DFT results

Within r²SCAN + spin-orbit coupling, intermetallic Ti3Pt5 [Ibam, No. 72] (r2SCAN-optimized geometry with lattice parameters a < c < b) is found to have an areal ballistic conductance for transport normal to the (001) plane of 0.296 ×10¹⁵ S/m², an areal ballistic conductance for transport normal to the (100) plane of 0.366 ×10¹⁵ S/m², an areal ballistic conductance for transport normal to the (010) plane of 0.239 ×10¹⁵ S/m², an areal ballistic conductance for transport normal to the (110) plane of 0.349 ×10¹⁵ S/m², an areal ballistic conductance for transport normal to the (101) plane of 0.342 ×10¹⁵ S/m² and an areal ballistic conductance for transport normal to the (011) plane of 0.288 ×10¹⁵ S/m². A Zn atom (neighbours O at 1.90, 2.00, 2.02 and 2.05 Å; nearest metal Zn at 2.91 Å; 2.43 Å from the defect) at interstitial H (charge +1; as a hydroxyl; nearest metals Zn at 2.3 Å, Zn at 2.4 Å, Zn at 2.8 Å, In at 2.9 Å and Zn at 2.9 Å) in amorphous In-Ga-Zn-O (In:Ga:Zn = 4:2:3) was studied in r²SCAN ΔSCF (remark: not checked against measurements; a learned potential made the glass; without the cell's charged background, about 0.2 eV higher per unit of positive charge), where its Zn 2p chemical shift in binding energy, referenced to the average of all Zn sites in the defect-free film equals 0.08 eV. Within DD-RSH-CAM, a K dopant on a Si site (K_Si) in zinc-blende Ge0.5Si0.5 [F-43m, No. 216] (remark: a further charge may be stable) is found to have a highest thermodynamically stable charge state of 1 e. the gas-phase ion-pair formation e⁻ + SiMe3(OH) → SiMe3⁺ + OH⁻ + e⁻ was studied in r²SCAN-D4//ωB97X-D3(BJ) (remark: not checked against measurements), where its thermodynamic energy threshold E_thr at 0 K equals 10.04 eV. The reaction O(g) → O(surface) on initially clean RuAl(110) after adsorption of 12.0 O atoms per nm² (in-plane supercell area: 1.00 nm2) was studied in RPBE//r²SCAN+rVV10 (remark: r2SCAN+rVV10 missed its lab check; a rebuilt layer, which a real surface needn't reach; r2SCAN+rVV10's magnetism here may be an artefact; this coverage is unstable against its neighbours, or a lower structure was missed), where its ΔEr averaged over coverage from 0 to this value equals -5.89 eV. Within PBEsol, gallium phosphide (GaP) [F-43m, No. 216] ([111] tensile deformation with full transverse and shear relaxation) is found to have a tensile Cauchy stress σ at a strain of 1% of 1.56 GPa, a tensile Cauchy stress σ at a strain of 2.5% of 3.89 GPa, a tensile Cauchy stress σ at a strain of 5% of 7.44 GPa, a tensile Cauchy stress σ at a strain of 7.5% of 10.6 GPa, a tensile Cauchy stress σ at a strain of 10% of 13.2 GPa and a tensile Cauchy stress σ at a strain of 12.5% of 15.0 GPa. Within ωB97M-V//ωB97X-D3(BJ), the gas-phase dissociative electron attachment e⁻ + SiCl2(SMe2) → SiCl(SMe2)⁻ + Cl (remark: not checked against measurements; a ground state's spin is unsure) is found to have a thermodynamic energy threshold E_thr at 0 K of 3.74 eV. The Pt-Pt pair (Pt on Ni's site) in NiSi [Pnma] (MnP type structure, 96-site supercell) was studied in r²SCAN (remark: not checked against measurements), where its maximum binding energy among the configurations examined (attraction positive) equals -0.005 eV. gaseous Mg(OH)(OMe) (name: hydroxo(methoxo)magnesium) was studied in ωB97X-D3(BJ), where its Hirshfeld charge of the magnesium atom equals 0.80 e, its Hirshfeld (stockholder) charge of coordinated OH equals -0.39 e and its net Hirshfeld charge on the methoxide ligand equals -0.41 e. Within BEEF-vdW on rescaled rev-vdW-DF2 geometries, inward diffusion of F at the Si-terminated tetragonal MoSi2(112) surface (1.2 F atoms/nm², from its most stable site on the surface to that up to 2.15 Å deep) (remark: not checked against measurements; the saddle leads to a state with a displaced host atom) is found to have an effective barrier for the overall process, ZPE not included of 5.09 eV. Within r²SCAN, Sn at the Σ7 (321)[-111] symmetric tilt grain boundary in bcc Mo (one solute atom per 0.93 nm²) (remark: only its sign was checked against measurements) is found to have a Rice-Wang embrittlement energy per solute atom, signed negative for embrittlers and positive for cohesion enhancers, solute at its lowest-energy site on either fracture surface of -1.88 eV and a work of separation with solute minus that without, per area (solute at the most stable site of either fracture surface) of -0.32 J m-2. Within LAK on r²SCAN geometries, a Ga atom (bonded to 4 O; 3.08 Å from the defect) at interstitial H (charge -1; as a hydroxyl; nearest metals Ga at 2.4 Å, In at 2.6 Å, Ga at 2.7 Å, Ga at 2.9 Å and Zn at 3.1 Å) in InGaZnO4 (amorphous, quench rate = 3 K/ps) (remark: such values missed their lab check; a learned potential made the glass; metals trap two of the electrons, and in HSE06 such forms are almost never as stable as charge +1) is found to have a ⁷¹Ga QCC (C_Q) of 20.8 MHz. Within PBEsol, ruthenium (Ru) [P63/mmc, No. 194] (under a sustained equitriaxial tensile stress of 2 GPa) is found to have a unit-cell parameter a of 2.697 angstrom and a lattice parameter c of 4.254 angstrom. a free-standing (110) film of 8 cation layers cut from polar orthorhombic (Pca21) Hf0.5Zr0.5O2 (polar axis c, Hf and Zr in alternate planes, with 1 × (O replaced by 2 F) on each face per 37 Å² cell) was studied in r²SCAN+rVV10 (remark: not checked against measurements), where its mid-film polar off-centering as a proportion of bulk, measured along the bulk off-centering direction equals 89 %, its absolute in-plane polar displacement of the cations with respect to the anions at mid-film equals 0.258 angstrom and its out-of-plane polar displacement of cations relative to anions at the film centre (magnitude) equals 0.000 angstrom. aqueous [In(C2H3O2)(H2O)5]²⁺ (octahedral, singlet, ligand bound by 1 carboxyl O; ligand, in any protonation state: acetate) was studied in B3LYP-D4/C-PCM with no outer waters, where its highest harmonic frequency equals 3793 1/cm. Within B2GP-PLYP-D3(BJ)//ωB97X-D3(BJ), the reaction W(C6H6)(CO)2(g) + e⁻ → W(CO)2⁻(g) + C6H6(g) (remark: not checked against measurements) is found to have a thermodynamic energy threshold E_thr at 0 K of 2.22 eV.